Task: estimate the N12-SX result for Mg4Ge2SnSiN8 [C2] (remark: doubtful: it includes the strain energy of another functional's geometry).
Answer: ΔE_mix vs. I-4 Mg2GeSiN4 and I-4 Mg2GeSnN4 27.25 meV atom⁻¹